Within DFT (r2SCAN), a lithium atom occupying a gallium lattice site complexed with a silicon atom occupying a gallium lattice site in gallium nitride (GaN) (charge 0, Cs symmetry, local vibrational mode: the 3rd highest of 11) (remark: may lie within the host's longitudinal optical band) is found to have a share of the mode's kinetic energy (on an N 1.79 Å from the defect's Si, the higher in share of 2 such) of 0.24, a share of the mode's kinetic energy (on the defect's Si) of 0.22, a share of the mode's kinetic energy (on an N 1.79 Å from the defect's Si, the lower in share of 2 such) of 0.22 and an angle of the motion from the c axis (for the defect's Si) of 89 degrees. Within DFT (r2SCAN), a beryllium atom occupying an indium lattice site complexed with a vacancy on the phosphorus sublattice in indium phosphide (InP) (charge 0, Cs symmetry, local vibrational mode: the 3rd highest of 9) (remark: less sure, as it changed much with one k-point; may lie within the host's longitudinal optical band) is found to have a share of the mode's kinetic energy (on a P 2.17 Å from the defect's Be, the highest in share of 3 such) of 0.13, a share of the mode's kinetic energy (on a P 2.17 Å from the defect's Be, the 2nd highest in share of 3 such) of 0.12, a share of the mode's kinetic energy (on a P 2.17 Å from the defect's Be, the 3rd highest in share of 3 such) of 0.12, a share of the mode's kinetic energy (on the defect's Be) of 0.11, a share of the mode's kinetic energy (on a nearby P, the highest in share of 3 such) of 0.09 and a share of the mode's kinetic energy (on a nearby P, the 2nd highest in share of 3 such) of 0.07. Within DFT (r2SCAN), a beryllium atom occupying a gallium lattice site complexed with a silicon atom occupying a gallium lattice site in gallium arsenide (GaAs) (charge 0, Cs symmetry, local vibrational mode: the highest of 6) is found to have a share of the mode's kinetic energy (on the defect's Be) of 0.93, a share of the mode's kinetic energy (on an As 2.28 Å from the defect's Be, the higher in share of 2 such) of 0.03, a share of the mode's kinetic energy (on an As 2.28 Å from the defect's Be, the lower in share of 2 such) of 0.03 and an angle of the motion from a ⟨110⟩ direction (for the defect's Be) of 0 degrees. Within DFT (r2SCAN), a sulfur atom occupying an arsenic lattice site complexed with a vacancy on the gallium sublattice in CuAu-type InGaAs₂ (In and Ga in alternate (001) planes (the real alloy is mostly random), charge -2, Cs symmetry, local vibrational mode: the highest of 2, mainly a stretch of Ga-S) is found to have a share of the mode's kinetic energy (on the defect's S) of 0.78, a share of the mode's kinetic energy (on a Ga 2.37 Å from the defect's S) of 0.14 and an angle of the motion from the c axis (for the defect's S) of 39 degrees. Within DFT (r2SCAN), an aluminum atom occupying a zirconium lattice site complexed with a carbon atom occupying an oxygen lattice site in monoclinic zirconia (charge +1, at a 3-fold site of O, C1 symmetry, local vibrational mode: the only one, an asymmetric O-C-Al stretch) is found to have a share of the mode's kinetic energy (on the defect's C) of 0.68, a share of the mode's kinetic energy (on an O 1.43 Å from the defect's C) of 0.20, a share of the mode's kinetic energy (on the defect's Al) of 0.06 and a share of the mode's kinetic energy (on an O 1.49 Å from the defect's C) of 0.06. Within DFT (r2SCAN), a nitrogen atom occupying an oxygen lattice site complexed with an yttrium atom occupying a hafnium lattice site in ferroelectric orthorhombic hafnium oxide (charge +1, at a 3-fold site of O, C1 symmetry, local vibrational mode: the only one, mainly a stretch of O-N) is found to have a share of the mode's kinetic energy (on the defect's N) of 0.56 and a share of the mode's kinetic energy (on an O 1.38 Å from the defect's N) of 0.43. Within DFT (r2SCAN), a silicon atom occupying a lanthanum lattice site complexed with a vacancy on the oxygen sublattice in A-type lanthanum oxide (charge +3, at a 4-fold site of O, 6-fold site of O and a 4-fold site of O, C1 symmetry, local vibrational mode: the 4th highest of 4) is found to have a share of the mode's kinetic energy (on the defect's Si) of 0.29, a share of the mode's kinetic energy (on an O 1.66 Å from the defect's Si, the higher in share of 2 such) of 0.28, a share of the mode's kinetic energy (on an O 1.67 Å from the defect's Si) of 0.23, a share of the mode's kinetic energy (on an O 1.66 Å from the defect's Si, the lower in share of 2 such) of 0.13, a share of the mode's kinetic energy (on an O 1.68 Å from the defect's Si) of 0.05 and an angle of the motion from the c axis (for the defect's Si) of 18 degrees. A nitrogen atom occupying an oxygen lattice site complexed with a tungsten atom occupying an indium lattice site in bixbyite indium oxide (charge +2, C1 symmetry, local vibrational mode: the 2nd highest of 6, mostly of atoms other than the defect's N) was studied in DFT (r2SCAN), where its share of the mode's kinetic energy (on an O 2.65 Å from the defect's N) equals 0.33, its share of the mode's kinetic energy (on an O 2.87 Å from the defect's N) equals 0.21, its share of the mode's kinetic energy (on a nearby O) equals 0.17, its share of the mode's kinetic energy (on the defect's N) equals 0.05, its share of the mode's kinetic energy (on an O 2.73 Å from the defect's N) equals 0.03 and its share of the mode's kinetic energy (on a W 1.80 Å from the defect's N) equals 0.03.